B2GP-PLYP-D3(BJ)//ωB97X-D3(BJ) gives the gas-phase electron-impact dissociative ionization BCl2(O2CH) + e⁻ → O2CH⁺ (rearranged) + BCl2 + 2e⁻ (remark: not checked against measurements) a thermochemical threshold Eth(0 K) of 13.05 eV.
CCSD(T)//ωB97X-D3(BJ) gives the gas-phase ion-pair formation e⁻ + NiCl2(AsH3) → NiCl(AsH3)⁺ + Cl⁻ + e⁻ (remark: not checked against measurements) a thermochemical threshold Eth(0 K) of 7.73 eV.
ωB97M-V//ωB97X-D3(BJ) gives dissociative ionization of gaseous NbOBr3 into NbOBr2 + Br⁺ + 2 e⁻ by electron impact (remark: not checked against measurements) a thermochemical threshold Eth(0 K) of 15.33 eV.
PBE0-D3(BJ)//ωB97X-D3(BJ) predicts that the reaction B2(OH)4(g) + e⁻ → B(OH)2⁺(g) + B(OH)2(g) + 2e⁻ (parent molecule: tetrahydroxydiboron) (remark: not checked against measurements) has a thermochemical threshold Eth(0 K) of 11.06 eV.
PBE0-D3(BJ)//ωB97X-D3(BJ) gives the gas-phase dissociative electron attachment e⁻ + BMe2(NHtBu) → BMe2 + NHtBu⁻ (remark: not checked against measurements) a thermochemical threshold Eth(0 K) of 4.72 eV.
PBE0-D3(BJ)//ωB97X-D3(BJ) predicts that the gas-phase dissociative electron attachment e⁻ + tBu-dad → (CH3)2CNCHCHNC(CH3)3⁻ + CH3 (parent molecule: 1,4-di-tert-butyl-1,4-diazabutadiene) (remark: not checked against measurements) has a thermochemical threshold Eth(0 K) of 1.46 eV.
CCSD(T)//ωB97X-D3(BJ) gives the gas-phase dissociative ionization e⁻ + SeMe(SH) → Se(SH) + CH3⁺ + 2 e⁻ (remark: not checked against measurements) a thermochemical threshold Eth(0 K) of 12.19 eV.
B2GP-PLYP-D3(BJ)//ωB97X-D3(BJ) gives the gas-phase DEA reaction H2S2 + e⁻ → HSS + H⁻ (parent molecule: disulfane) (remark: not checked against measurements) a thermochemical threshold Eth(0 K) of 2.48 eV.